First-principles data

BiY2La2Sb (Imma, #74) was studied in DFT-PBEsol, where its bulk elastic modulus equals 59 GPa.
Within DFT-r2SCAN, Si3GeC2 (Cmc2_1, #36) is found to have a bulk elastic modulus of 159 GPa.